First-principles data

1. amorphous InGaZnO4, O atom (neighbours Ga at 1.86 Å (which has 4 O), Zn at 1.97 Å (3 O), In at 2.06 Å (5 O); 2.23 Å from the defect) at an O vacancy (charge 0; the missing O was bonded to 2 Ga and 1 Zn; nearest metals In at 2.1 Å, Zn at 2.1 Å, Ga at 2.2 Å, Ga at 2.9 Å and In at 3.2 Å): r2SCAN with half a core hole (remark: such values missed their lab check; a learned potential made the glass) shift of the onset of the O K-edge absorption (relative to the same atom without the defect) 0.19 eV, shift of the centroid of the O K-edge absorption (relative to the same atom without the defect) -0.25 eV